DFT-HSE06 predicts that Pt3P4S4 [No. 146] has a theoretical Eg (direct) of 0.48 eV, a crystal density of 7.55 g/cc and a decomposition energy (negative if stable) of 222 meV per atom.
r2SCAN+rVV10 predicts that Rb3TeBr [R3c] has a formation energy from the elements of -1.4 eV/atom.